First-principles data

Q: What does DFT-r2SCAN give for a (11-23)-oriented Cu5Ge surface [R32, No. 155]?
A: The surface energy is 1.31 J/m².

Task: estimate the DFT-r2SCAN result for a (112)-oriented RhNdGe3 surface [I4mm, No. 107].
Answer: surface energy 1.03 J/m²

Q: What does r2SCAN+rVV10 give for a (310)-oriented Ga3AsTeSe2 surface [Cm, No. 8]?
A: The surface energy is 0.62 J/m².

Q: What does r2SCAN+U give for a (321)-oriented Mn4Y8Ba5O21 surface [I4/m, No. 87]?
A: The surface energy is 1.19 J/m².

Q: What does DFT-r2SCAN give for a (010)-oriented K3BAs2 surface [C2/c, No. 15]?
A: The surface energy is 0.24 J/m².

Q: What does r2SCAN+rVV10 give for a (0001)-oriented Sc2SBr2 surface [P3m1, No. 156]?
A: The surface energy is 0.30 J/m².

Q: What does DFT-r2SCAN give for the (100) surface of Ca5Pd6Ge6 [Im-3m]?
A: The surface energy is 1.16 J/m².

Task: estimate the DFT-r2SCAN result for a (100)-oriented Zr4GeSb7 surface [Pm, No. 6].
Answer: surface energy 0.92 J/m²

Task: estimate the DFT-r2SCAN result for a (001)-oriented Ag2SrSiS4 surface [I222, No. 23].
Answer: surface energy 0.41 J/m²

Task: estimate the DFT-r2SCAN result for the (110) surface of TiNiSb [F-43m].
Answer: surface energy 1.13 J/m²

Q: What does DFT-r2SCAN give for a (11-21)-oriented Ir3Ni2Tb surface [P6/mmm, No. 191] (no spin)?
A: The surface energy is 2.23 J/m².

Task: estimate the DFT-r2SCAN result for the (331) surface of Ti2MnBe [Fm-3m] (no spin).
Answer: surface energy 2.64 J/m²

Task: estimate the DFT-r2SCAN result for the (100) surface of In2VO5 [Pnma].
Answer: surface energy 1.08 J/m²

Q: What does DFT-r2SCAN give for the (001) surface of In2GeTe [I-42d]?
A: The surface energy is 0.60 J/m².

Task: estimate the r2SCAN+rVV10 result for a (001)-oriented SnPd5Se2 surface [I4/mmm, No. 139].
Answer: surface energy 0.29 J/m²

Q: What does DFT-r2SCAN give for a (0001)-oriented Ti3Mg2O8 surface [P63mc, No. 186] (remark: may be polar)?
A: The surface energy is 1.15 J/m².